[r²SCAN] IrRh5Al8 in P2/m, no. 10, -1.5% isotropic strain within the (001) plane (remark: doubtful): energy relative to the unstrained cell = 6.703 meV/atom
[GGA-PBEsol] ordered Mg0.6Hg0.4S0.2Te0.8 in R3m, no. 160, uniaxial strain ε = +1% along [1-100]: energy relative to the unstrained cell = 0.376 meV/atom, uniaxial stress, positive in tension = 0.390 GPa
[PET-OMat-S (machine-learned potential)] PbSn4S5 in R-3m, -1.2% uniaxial strain along [0001]: energy relative to the unstrained cell = 0.430 meV/atom, uniaxial stress, positive in tension = -0.448 GPa
[r²SCAN] PtCu3 in P4/nmm, no. 129, +1.2% isotropic strain within the (001) plane (remark: doubtful): energy relative to the unstrained cell = 0.871 meV/atom
[r²SCAN] D019 WCo3 in P63/mmc, no. 194, -2.4% isotropic strain within the (0001) plane (remark: doubtful): energy relative to the unstrained cell = 28.18 meV/atom, mean in-plane stress, positive in tension = -17.57 GPa
[MACE-MPA-0 (machine-learned potential)] In2Ga3Al2P7 in R3m, -0.75% uniaxial strain along [1-100]: energy relative to the unstrained cell = 0.411 meV/atom, uniaxial stress, positive in tension = -0.777 GPa
[PET-MAD-S 1.6 (machine-learned potential)] Al2NbVO8 in Pmma, no. 51, -1.2% isotropic strain within the (001) plane: energy relative to the unstrained cell = 1.352 meV/atom, mean in-plane stress, positive in tension = -1.565 GPa
[MACE-MPA-0+D3(BJ) (machine-learned potential)] Ge4RuP4 in P1, no. 1, uniaxial strain ε = -2.25% along [100]: energy relative to the unstrained cell = 2.552 meV/atom, uniaxial stress, positive in tension = -1.984 GPa